PBE0-D3(BJ)//ωB97X-D3(BJ) gives the process e⁻ + SO2(OH) → SO2⁻ + OH (DEA, gas phase) (remark: not checked against measurements) a thermochemical threshold energy at 0 K of 0.05 eV.

PBE0-D3(BJ)//ωB97X-D3(BJ) predicts that the gas-phase ion-pair formation e⁻ + ZnEt(NHMe) → Zn(NHMe)⁻ + C2H5⁺ + e⁻ (remark: not checked against measurements) has a thermochemical threshold energy at 0 K of 9.82 eV.

B2GP-PLYP-D3(BJ)//ωB97X-D3(BJ) predicts that dissociative electron attachment to gas-phase (CH2SiH3)2 forming SiH3⁻ and SiH3CH2CH2 (parent molecule: 1,4-disilabutane) (remark: not checked against measurements) has a thermochemical threshold energy at 0 K of 2.19 eV.

ωB97M-V//ωB97X-D3(BJ) predicts that the gas-phase ion-pair formation e⁻ + AlCl(OtBu) → AlCl⁻ + OtBu⁺ (rearranged) + e⁻ (remark: not checked against measurements) has a thermochemical threshold energy at 0 K of 8.52 eV.

r2SCAN-D4//ωB97X-D3(BJ) predicts that the gas-phase dissociative ionization e⁻ + SnCl2 → SnCl⁺ + Cl + 2 e⁻ (remark: not checked against measurements) has a thermochemical threshold energy at 0 K of 11.21 eV.

PBE0-D3(BJ)//ωB97X-D3(BJ) predicts that the gas-phase dissociative ionization e⁻ + (SiF3)2O → SiF3O + SiF3⁺ + 2 e⁻ (parent molecule: hexafluorodisiloxane) (remark: not checked against measurements) has a thermochemical threshold energy at 0 K of 15.41 eV.

r2SCAN-D4//ωB97X-D3(BJ) gives the gas-phase dissociative ionization e⁻ + RhCp(CO)(N2) → RhCp(N2) + CO⁺ + 2 e⁻ (remark: not checked against measurements; a ground state's spin is unsure) a thermochemical threshold energy at 0 K of 16.27 eV.

B2GP-PLYP-D3(BJ)//ωB97X-D3(BJ) gives the gas-phase dissociative ionization e⁻ + Ru(CO)(CNMe) → Ru(CNMe) + CO⁺ + 2 e⁻ (CNMe: methyl isocyanide) (remark: not checked against measurements; a ground state's spin is unsure) a thermochemical threshold energy at 0 K of 16.37 eV.